Simulation summary

Hf₄S₃Te₃Se₂, freestanding sheet by DFT (LDA) (remark: doubtful: it includes the strain energy of another functional's geometry) → energy of mixing from Hf4S3Se5 and Hf4S3Te5 as such sheets -0.220 meV/atom